Computed values

Q: What does r2SCAN+SOC give for monoclinic CsRbTlInTe2 (No. 6)?
A: The excess enthalpy over a mechanical mixture of Pm Cs2TlInTe2 and Pm Rb2TlInTe2 is -1.614 meV per atom.